Computed values

At the PBEsol level, NaReO4 (space group I41/a) (remark: doubtful: the run may have ended in a false, metastable or unconverged electronic or spin state) shows a static permittivity of 8.